Computed values

1. low quartz (SiO$_{2}$), substitutional Sn impurity at the Si site adjacent to F at an interstitial site (Sn$_\text{Si}$–F$_\text{i}$), charge 0, spin 1/2, about C1 symmetry, nucleus: Si with 4 O at 1.60 to 1.62 Å, 3.81 Å from the atom with the most spin: HSE06 (remark: HSE06, which gave the structure, may spread the hole too far; the isotropic part lacks core polarization) ²⁹Si Fermi contact term 0.34 MHz, axial spin-dipolar term b of the ²⁹Si A-tensor (A∥ = a$_{iso}$ + 2b) -0.37 MHz
2. low-density non-crystalline InGaZnO$_{4}$ (mass density 5.24 g/cm³), 11 O atoms (those within 4 Å of the defect) at an O vacancy holding one H (charge +1; as H on metal; the missing O was bonded to 1 In, 1 Ga and 1 Zn; nearest metals Zn at 1.9 Å, In at 2.2 Å, Zn at 2.7 Å, Ga at 2.9 Å and In at 3.2 Å): r2SCAN (remark: not checked against measurements; a learned potential made the glass; without the cell's charged background, about 0.2 eV higher per unit of positive charge) average O 1s XPS binding-energy shift (initial-state approximation, referenced to the same atoms without the defect) 0.09 eV